DFT results

Calculations on HgAuSe [C2/m, No. 12] with r²SCAN+rVV10 yield a density of states effective mass of holes of 0.72 m₀, an effective density of states for holes at T = 300 K of 1.5e+19 per cm³ and a splitting of the top two valence bands of 0.85 eV.
With r2SCAN, we obtain for Fe4Ga [I4/m, No. 87] a cell volume per atom of 12 A^3/atom.
With r2SCAN, we obtain for Rb3Ag2F9 [P-3m1] a cell volume per atom of 17 A^3/atom.
With r2SCAN, we obtain for Li2NpGeSe4 [P2/m] a first-neighbor distance r(Np–Se) of 2.78 angstrom, a first-neighbor distance r(Ge–Se) of 2.81 angstrom and a first-neighbor distance r(Li–Se) of 2.83 angstrom.
Calculations on Li2PrTbO2Se2 [P4mm, No. 99] with HSE06 (remark: 4f levels left out) yield a theoretical energy band gap of 3.5 eV.
Calculations on TaNb2In [Cmmm] with r2SCAN yield a volume-normalized absorption cross section of a small nanosphere in water (400–700 nm) of 12 μm²/μm³ and a volume-normalized absorption cross section of a small nanosphere in water (700–1350 nm) of 4.8 μm²/μm³.
With r2SCAN, we obtain for Dy4Ir7Ge6 [Im-3m] a density of states at the Fermi energy including spin-orbit interaction of 0.34 per eV per atom.
With r2SCAN, we obtain for Ru2Rh3 [C2/m, No. 12] an unscreened Drude ħω_p of 7.71 eV, a minimum unscreened plasma energy over polarizations of 7.48 eV, a lowest plasmon energy of 9.54 eV, a quasi-static Q_LSPR (−ε1/ε2) at 633 nm of 0.84, a solar absorptance αs (opaque) of 18 % and a luminous transmittance of a 10 nm thick film of 7 %.
Calculations on Ba2PAt [R-3m, No. 166] with r²SCAN+rVV10 shifted to the HSE06 gap yield a theoretical offset of the absorption onset above the band gap of 0.02 eV, a direct absorption onset at α = 10 μm⁻¹ of 2.59 eV, an absorption coefficient at 589 nm from direct transitions of 3.9 per μm and an ideal PCE at 0.5 μm absorber thickness (direct transitions only) of 22.7 %.
With r2SCAN, we obtain for AgScSnS3 [Pnma] an Ag 4d electron count per atom (filled states) of 9.8, an Ag 4d-band center vs. VBM (occupied states) of -4.08 eV, a Sc 3d electron count per atom (filled states) of 1.6, a Sn 5s electron count per atom (filled states) of 1.8, a Sn 5s-band center vs. VBM (occupied states) of -5.41 eV and a Sn 5p electron count per atom (filled states) of 1.7.
Calculations on Sm3Cu3Sb4 [I-43d] with r2SCAN yield an average Sm Bader charge of 1.57 e, an average Cu Bader charge of -0.42 e and an average Sb Bader charge of -0.86 e.
With r²SCAN+U, we obtain for CuZnPdF6 [C2/c] a μ_0M_s of 0.11 T.
Calculations on DyAsO4 [I41/amd] with r2SCAN yield an elastic stiffness constant C11 of 264 GPa, an elastic stiffness constant C12 of 43.4 GPa, an elastic stiffness constant C13 of 97.5 GPa, an elastic stiffness constant C33 of 336 GPa, an elastic stiffness constant C44 of 67.0 GPa and an elastic stiffness constant C66 of 20.4 GPa.
Calculations on La2Ag4Zn5 [Fmmm, No. 69] with r2SCAN yield a volume-normalized absorption cross section of a small nanosphere in water (400–700 nm) of 22 μm²/μm³ and a volume-normalized absorption cross section of a small nanosphere in water (700–1350 nm) of 5.2 μm²/μm³.
Calculations on Cs2RaAm2O7 [I4/mmm, No. 139] with r2SCAN yield an electron effective mass m* of 3.90 m₀.
With r2SCAN, we obtain for RbTmBeS3 [Cmcm] a mh* along a of 0.33 m₀, a mh* along c of 4.3 m₀ and a hole mass along the b-axis of 7.8 m₀.
With r2SCAN, we obtain for Sr2BiZrO6 [P21/c] a hyperbolic spectral bandwidth Δ(ħω) of 0.00 eV and an average interband ε₂ between 800 and 2500 nm of 0.00.
Calculations on Ho4FeGa12 [Im-3m, No. 229] with r2SCAN yield a Vzz(Fe) of 0.00 ×10²¹ V/m².
With r2SCAN, we obtain for Nb2InC [R-3m] a Vzz(Nb) of 2.88 ×10²¹ V/m², an electric field gradient asymmetry η at the niobium nucleus of 0.00, a modulus of the niobium nuclear quadrupole coupling e²Qq/h of 22.3 MHz, a max. NQR freq. (Nb) of 3.72 MHz, a Vzz(In) of -23.7 ×10²¹ V/m² and an electric field gradient asymmetry η at the indium nucleus of 0.00.
Calculations on Ca2Mg2Zn15 [R-3m, No. 166] with r2SCAN yield a real relative permittivity (n² − k²) at 633 nm of -15 and an imaginary part of the relative permittivity at 633 nm of 31.
With r2SCAN, we obtain for C12H6N4 [P21/c, No. 14] a band gap Eg neglecting spin-orbit coupling (r2SCAN) of 3.42 eV.
Calculations on Ca2GaBi4 [I4/mmm, No. 139] with r²SCAN+rVV10 yield a normalized first moment of the occupied Bi 6p projected density of states about EF of -2.46 eV.
Calculations on Mg3Cu2 [P-3m1, No. 164] with r2SCAN yield a resistivity × MFP, worst axis of 9.17 ×10⁻¹⁶ Ω m².
With r2SCAN, we obtain for VRhIrGa [I-4m2, No. 119] a cell volume per atom of 14 A^3/atom.
With r2SCAN, we obtain for TiZnSn [Cmmm, No. 65] a G of 49.5 GPa, a Young's modulus of 128 GPa, a lateral contraction ratio ν of 0.29, a crystallographic density Dx of 7.30 g/cm³, a bulk modulus B of 99.4 GPa and an elastic anisotropy index Aᵁ of 0.35.
With r²SCAN+rVV10, we obtain for C6H12N2O4Pd [P-1, No. 2] an elastic stiffness constant C45 of -0.5 GPa, an elastic stiffness constant C46 of 0.3 GPa and an elastic stiffness constant C56 of -3.4 GPa.
Calculations on Li4CuWO6 [C2, No. 5] with r²SCAN+U yield a magnetic moment on the copper atom of 0.70 Bohr magnetons.
Calculations on Na3SrB5O10 [P-1, No. 2] with r²SCAN shifted to the HSE06 gap yield a refractive index n at 44° from [010] (λ = 589 nm) of 1.54, an index of refraction at 589 nm approximately perpendicular to the bc-plane of 1.56 and a RI at 589 nm (36° from the c axis) of 1.59.
With r2SCAN, we obtain for MgPtGa2 [Cmcm, No. 63] a wavelength of the reflectance dip of 490 nm and a reflectivity at the bottom of the spectral dip of 49 %.
Calculations on YSc2GaC [P4/mmm] with r2SCAN yield an interband imaginary permittivity ε″ at 3 eV of 12 and an interband imaginary permittivity ε″ at 5 eV of 6.6.
Calculations on K2CeBiSe4 [P2/m] with r²SCAN+rVV10 yield an electron effective mass m* of 0.42 m₀.
Calculations on NbIn2 [P4/mmm, No. 123] with r2SCAN yield an average Nb Bader charge of 0.40 e and an average In Bader charge of -0.20 e.